First-principles data

Crystal & Space group & Case & Functional & Result & experiment \\
\hline
GeTe2 (germanium ditelluride) & Pa-3 & cell parameters taken from PbTe2 & HSE06 & calculated electronic band gap 0.7 eV & GeTe2 (phase not stated): optical gap = 0.7 eV (film, crystallised by annealing at 200 C, 100 nm thick, Tauc plot) \\
NiIn5 & I4/mcm & +1.5% equibiaxial strain in (001), other strain components zero & PET-OMat-S (machine-learned potential) & strain energy 2.898 meV atom⁻¹; mean biaxial stress (tension positive) 1.279 GPa & - \\
Y4SnPTe2 & Imma & ordering with C2/m symmetry, 62% of pairs unlike & HSEsol & DOS near E_F (about ±0.4 eV) 0.233 states/eV per atom & - \\
InPS2Se2 & P1 & - & r²SCAN & electron effective mass m* 1.03 m_0 & - \\